crystal	case	theory	remark	log k (base 10, s⁻¹), 100 °C	log k (base 10, s⁻¹), 200 °C	log k (base 10, s⁻¹), 300 °C	log k (base 10, s⁻¹), 400 °C
amorphous SiO2 surface with an OH density of 4.1 nm⁻²	reaction O-H* + O-NbF4* → (O)2NbF3* + HF (later ligand exchange; following O-H* + NbF5 → O-NbF4* + HF; the grafted Nb is bonded to one O and one OH of the surface), 1.45 nm² supercell	transition-state theory on ωB97M-V//r²SCAN+rVV10 with a CCSD(T) cluster correction	r2SCAN+rVV10 missed its lab check on barriers; a lower path may exist; one patch of a glass that a learned potential made; the products lie above the transition state; the saddle may be that of another motion	-0.7	2.4	4.4	5.8